Task: estimate the r2SCAN+rVV10 result for a surface O atom (bonded to 2 Ru, and to Hf of the adsorbate; 0.5 Å above the adsorbate-free surface's top heavy atom) beside intact adsorbed HfBr4 on (2×2)-O/Ru(0001) (0.25 ML, hcp hollow) (coverage 0.99 per nm²) (remark: partly dissociated, with a bond stretched by over 18%; a bond of the surface opens).
Answer: d_min(O–Ru) 2.14 Å, distance from O to its farthest bonded Ru neighbor 2.20 Å and bond length between surface O and adsorbate Hf 1.92 Å